DFT results

At the r2SCAN level, Y$_{6}$PSe$_{3}$S$_{2}$ (C2/m) shows an enthalpy of formation of -2.13 eV per atom. At the r²SCAN+U+rVV10 level, TlSrFe$_{2}$Cl$_{8}$ (C2/m) shows an enthalpy of formation of -1.47 eV per atom. At the r2SCAN level, Pd2PtIn (P4/mmm) shows an enthalpy of formation of -0.47 eV per atom. At the r2SCAN level, Mg$_{2}$RuSi$_{2}$ (C2/m) shows an enthalpy of formation of -0.37 eV per atom. According to r2SCAN, ScBC (P63/mmc) has an enthalpy of formation of -0.66 eV per atom. At the r2SCAN level, HfPt$_{3}$Al (C2/m) shows an enthalpy of formation of -1.07 eV per atom. At the r2SCAN level, AgBF4 (Cmcm) shows an enthalpy of formation of -2.51 eV per atom. According to r²SCAN+rVV10, C14H10N2 (P21/c) has an enthalpy of formation of 0.01 eV per atom. According to r2SCAN, ScCo2P2 (P-3m1) has an enthalpy of formation of -0.93 eV per atom. According to r²SCAN+U, Mn$_{2}$ZrWO$_{8}$ (Cmmm) has an enthalpy of formation of -2.49 eV per atom. According to r²SCAN+rVV10, K$_{2}$LiInAs$_{2}$ (Cmce) has an enthalpy of formation of -0.72 eV per atom. At the r2SCAN level, Rh$_{2}$Pd$_{3}$Pt$_{3}$ (Pmmm) shows an enthalpy of formation of 0.02 eV per atom.